First-principles data

Within a collision-limit estimate on ωB97M(2)//PBE0-D3(BJ), the gas-phase reaction SnMe3(OEt) → SnMe2(OEt) + Me (remark: not checked against measurements) is found to have an upper-limit estimate of log10(k∞ / s⁻¹) at T = 200 °C of -14.0, an upper-limit estimate of log10(k∞ / s⁻¹) at T = 300 °C of -8.4 and an upper-limit estimate of log10(k∞ / s⁻¹) at T = 400 °C of -4.4.
Within a collision-limit estimate on PBE0-D3(BJ), the gas-phase reaction Ti(MeCp)Me3 → Ti(MeCp)Me2 + Me (remark: not checked against measurements) is found to have an upper-limit estimate of log10(k∞ / s⁻¹) at T = 200 °C of -6.2, an upper-limit estimate of log10(k∞ / s⁻¹) at T = 300 °C of -1.9 and an upper-limit estimate of log10(k∞ / s⁻¹) at T = 400 °C of 1.1.
Within a collision-limit estimate on ωB97M-V//PBE0-D3(BJ), the gas-phase reaction Cu(iPr-amd) → Cu + iPr-amd (iPr-amd: N,N'-diisopropylacetamidinato) (remark: not checked against measurements) is found to have an upper-limit estimate of log10(k∞ / s⁻¹) at T = 200 °C of -12.8, an upper-limit estimate of log10(k∞ / s⁻¹) at T = 300 °C of -7.6 and an upper-limit estimate of log10(k∞ / s⁻¹) at T = 400 °C of -4.0.
Within a collision-limit estimate on PBE0-D3(BJ), the gas-phase reaction TiCp2(OMe)2 → TiCp2(OMe) + OMe (remark: not checked against measurements) is found to have an upper-limit estimate of log10(k∞ / s⁻¹) at T = 200 °C of -8.5, an upper-limit estimate of log10(k∞ / s⁻¹) at T = 300 °C of -3.6 and an upper-limit estimate of log10(k∞ / s⁻¹) at T = 400 °C of -0.2.
the gas-phase reaction ZnH(OSiMe3) → ZnH + OSiMe3 was studied in a collision-limit estimate on ωB97M-V//PBE0-D3(BJ) (remark: not checked against measurements; unsure, as CCSD(T) disagrees), where its upper-limit estimate of log10(k∞ / s⁻¹) at T = 200 °C equals -31.5, its upper-limit estimate of log10(k∞ / s⁻¹) at T = 300 °C equals -22.9 and its upper-limit estimate of log10(k∞ / s⁻¹) at T = 400 °C equals -16.9.
the gas-phase reaction Cu(allyl)2 → Cu(allyl) + allyl was studied in a collision-limit estimate on PBE0-D3(BJ) (remark: not checked against measurements), where its upper-limit estimate of log10(k∞ / s⁻¹) at T = 200 °C equals 2.7, its upper-limit estimate of log10(k∞ / s⁻¹) at T = 300 °C equals 5.5 and its upper-limit estimate of log10(k∞ / s⁻¹) at T = 400 °C equals 7.4.
Within a collision-limit estimate on ωB97M(2)//PBE0-D3(BJ), the gas-phase reaction SnH(NMe2)3 → Sn(NMe2)3 + H (remark: not checked against measurements) is found to have an upper-limit estimate of log10(k∞ / s⁻¹) at T = 200 °C of -15.1, an upper-limit estimate of log10(k∞ / s⁻¹) at T = 300 °C of -9.6 and an upper-limit estimate of log10(k∞ / s⁻¹) at T = 400 °C of -5.7.
the gas-phase reaction ScPh3 → ScPh2 + Ph was studied in a collision-limit estimate on r2SCAN-D4//PBE0-D3(BJ) (remark: not checked against measurements), where its upper-limit estimate of log10(k∞ / s⁻¹) at T = 200 °C equals -15.8, its upper-limit estimate of log10(k∞ / s⁻¹) at T = 300 °C equals -9.6 and its upper-limit estimate of log10(k∞ / s⁻¹) at T = 400 °C equals -5.1.